DFT results

* HgxZn1−xS (x = 0.625)–Hg0.0625Cd0.8125Mg0.125S heterointerface on a (001) Hg0.625Zn0.375S substrate: HSE06+SOC electron barrier from the first layer into the second 0.550 eV, hole barrier from the first layer into the second 0.377 eV, theoretical first layer's gap 1.237 eV, theoretical second layer's gap 2.163 eV
* Al0.25Ga0.75N/Al0.5625Ga0.4375N on GaN(0001): HSE06+SOC electron barrier from the first layer into the second 0.387 eV, theoretical first layer's gap 3.683 eV, theoretical second layer's gap 4.217 eV
* CdTe/Hg0.625Cd0.375S0.0625Te0.9375 on CdTe(001): HSE06+SOC electron barrier from the first layer into the second -0.810 eV, hole barrier from the first layer into the second -0.290 eV, theoretical first layer's gap 1.266 eV, theoretical second layer's gap 0.166 eV
* In0.75Ga0.25As0.5625P0.4375–InP heterointerface on a (001) InP substrate: HSE06+SOC electron barrier from the first layer into the second 0.214 eV, hole barrier from the first layer into the second 0.277 eV, theoretical first layer's gap 0.894 eV, theoretical second layer's gap 1.384 eV
* Cd0.375Mg0.625S0.25Se0.75–Zn0.75Mg0.25Se0.3125Te0.6875 heterointerface on a (001) InP substrate: HSE06+SOC electron barrier from the first layer into the second 0.443 eV, hole barrier from the first layer into the second -1.174 eV, theoretical first layer's gap 2.695 eV, theoretical second layer's gap 1.963 eV
* In0.5Ga0.5As0.8125P0.1875–In0.9375Al0.0625As0.4375P0.5625 heterointerface on a (001) InP substrate: HSE06+SOC electron barrier from the first layer into the second 0.080 eV, hole barrier from the first layer into the second 0.165 eV, theoretical first layer's gap 0.789 eV, theoretical second layer's gap 1.034 eV
* CdTe–Hg0.4375Cd0.5625S0.375Te0.625 heterointerface on a (001) CdTe substrate: HSE06+SOC electron barrier from the first layer into the second -0.747 eV, hole barrier from the first layer into the second -0.109 eV, theoretical first layer's gap 1.266 eV, theoretical second layer's gap 0.411 eV
* LaAlO3–NaxAg1−xTaO3 (x = 0.5) heterointerface on a (001) LaAlO3 substrate: a dielectric-dependent hybrid+SOC (remark: this method failed a lab check: barrier for electrons) electron barrier from the first layer into the second -1.664 eV
* AlxGa1−xN (x = 0.9375)–AlxGa1−xN (x = 0.375) heterointerface on a (0001) Al0.375Ga0.625N substrate: HSE06+SOC electron barrier from the first layer into the second -0.812 eV, theoretical first layer's gap 5.132 eV, theoretical second layer's gap 4.030 eV
* PbSnO3–BaSnxTi1−xO3 (x = 0.5) heterointerface on a (001) PbSnO3 substrate: a dielectric-dependent hybrid+SOC (remark: this method failed a lab check: barrier for electrons) electron barrier from the first layer into the second 1.014 eV
* AlP1−xSbx (x = 0.125)–AlxGa1−xAs (x = 0.125) heterointerface on a (001) GaAs substrate: HSE06+SOC electron barrier from the first layer into the second 0.306 eV, hole barrier from the first layer into the second -0.471 eV, theoretical first layer's gap 1.603 eV, theoretical second layer's gap 1.439 eV
* PbSnO3–BaZrxSn1−xO3 (x = 0.5) heterointerface on a (001) BaSnO3 substrate: a dielectric-dependent hybrid+SOC (remark: this method failed a lab check: barrier for electrons) electron barrier from the first layer into the second 2.806 eV
* Si1−xGex (x = 0.5)–Ge heterointerface on a (001) Ge substrate: HSE06+SOC electron barrier from the first layer into the second 0.338 eV, hole barrier from the first layer into the second -0.290 eV, theoretical first layer's gap 0.668 eV, theoretical second layer's gap 0.716 eV
* BaxPb1−xTiO3 (x = 0.5)–BaTiO3 heterointerface on a (001) NdScO3 substrate: a dielectric-dependent hybrid+SOC (remark: this method failed a lab check: barrier for electrons) electron barrier from the first layer into the second -0.017 eV
* LaxBi1−xGaO3 (x = 0.5)–KxAg1−xSbO3 (x = 0.5) heterointerface on a (001) La0.5Bi0.5GaO3 substrate: a dielectric-dependent hybrid+SOC (remark: this method failed a lab check: barrier for electrons) electron barrier from the first layer into the second -3.094 eV
* K0.5Ag0.5Nb0.75Sb0.25O3–KNbxSb1−xO3 (x = 0.25) heterointerface on a (001) KTaO3 substrate: a dielectric-dependent hybrid+SOC (remark: this method failed a lab check: barrier for electrons) electron barrier from the first layer into the second -0.331 eV
* PbHf0.25Ti0.75O3/LaAl0.25Sc0.75O3 on LaAl0.25Sc0.75O3(001): a dielectric-dependent hybrid+SOC (remark: this method failed a lab check: barrier for electrons) electron barrier from the first layer into the second 2.855 eV
* AlxGa1−xN (x = 0.625)–AlxGa1−xN (x = 0.875) heterointerface on a (0001) AlN substrate: HSE06+SOC electron barrier from the first layer into the second 0.390 eV, theoretical first layer's gap 4.692 eV, theoretical second layer's gap 5.327 eV
* MgS1−xTex (x = 0.375)–HgxCd1−xS (x = 0.1875) heterointerface on a (001) InP substrate: HSE06+SOC electron barrier from the first layer into the second -1.624 eV, hole barrier from the first layer into the second 0.619 eV, theoretical first layer's gap 2.732 eV, theoretical second layer's gap 1.727 eV
* In0.1875Al0.5Ga0.3125As0.5625P0.4375–InxGa1−xAs (x = 0.1875) heterointerface on a (001) GaAs substrate: HSE06+SOC electron barrier from the first layer into the second -0.419 eV, hole barrier from the first layer into the second -0.541 eV, theoretical first layer's gap 1.994 eV, theoretical second layer's gap 1.035 eV
* LaScxLu1−xO3 (x = 0.75)–BaxPb1−xSnO3 (x = 0.5) heterointerface on a (001) BaSnO3 substrate: a dielectric-dependent hybrid+SOC (remark: this method failed a lab check: barrier for electrons) electron barrier from the first layer into the second -3.405 eV
* In0.75Al0.25As0.375Sb0.625/GaSb on GaSb(001): HSE06+SOC electron barrier from the first layer into the second 0.254 eV, hole barrier from the first layer into the second -0.149 eV, theoretical first layer's gap 0.485 eV, theoretical second layer's gap 0.589 eV
* Al0.1875Ga0.8125N/GaN on GaN(0001): HSE06+SOC electron barrier from the first layer into the second -0.211 eV, theoretical first layer's gap 3.572 eV, theoretical second layer's gap 3.223 eV
* Hg0.375Mg0.625S/MgS0.4375Se0.5625 on InP(001): HSE06+SOC electron barrier from the first layer into the second 1.140 eV, hole barrier from the first layer into the second 0.313 eV, theoretical first layer's gap 2.276 eV, theoretical second layer's gap 3.729 eV
* Ge–GaAs1−xPx (x = 0.375) heterointerface on a (110) Ge substrate: HSE06+SOC (remark: this method failed a lab check: barrier for electrons) electron barrier from the first layer into the second 0.135 eV
* β-(AlxGa1−x)2O3 (x = 0.125)–β-Al0.75In0.5Ga0.75O3 heterointerface on a (001) β-Al0.25Ga1.75O3 substrate: a dielectric-dependent hybrid+SOC electron barrier from the first layer into the second -0.162 eV, theoretical first layer's gap 5.297 eV, theoretical second layer's gap 4.993 eV
* InP–InxGa1−xP (x = 0.6875) heterointerface on a (110) InP substrate: HSE06+SOC electron barrier from the first layer into the second -0.049 eV, hole barrier from the first layer into the second -0.106 eV, theoretical first layer's gap 1.384 eV, theoretical second layer's gap 1.230 eV
* Zn0.4375Cd0.5625S/Zn0.75Mg0.25Se on MgS0.9375Te0.0625(001): HSE06+SOC electron barrier from the first layer into the second 0.477 eV, hole barrier from the first layer into the second -0.402 eV, theoretical first layer's gap 2.466 eV, theoretical second layer's gap 2.541 eV
* LaAlO3–AgTaxSb1−xO3 (x = 0.5) heterointerface on a (001) LSAT substrate: a dielectric-dependent hybrid+SOC (remark: this method failed a lab check: barrier for electrons) electron barrier from the first layer into the second -1.291 eV
* In0.25Ga0.75As0.6875Sb0.3125–In0.125Al0.875As0.6875Sb0.3125 heterointerface on a (001) InP substrate: HSE06+SOC electron barrier from the first layer into the second 0.614 eV, hole barrier from the first layer into the second 0.420 eV, theoretical first layer's gap 0.550 eV, theoretical second layer's gap 1.584 eV
* Hg0.0625Cd0.8125Mg0.125S0.125Se0.875–Cd0.6875Mg0.3125Se0.9375Te0.0625 heterointerface on a (001) ZnTe substrate: HSE06+SOC electron barrier from the first layer into the second 0.303 eV, hole barrier from the first layer into the second 0.014 eV, theoretical first layer's gap 1.518 eV, theoretical second layer's gap 1.835 eV
* CdS1−xTex (x = 0.3125)–CdS1−xSex (x = 0.75) heterointerface on a (001) GaSb substrate: HSE06+SOC electron barrier from the first layer into the second -0.147 eV, hole barrier from the first layer into the second 0.331 eV, theoretical first layer's gap 1.298 eV, theoretical second layer's gap 1.483 eV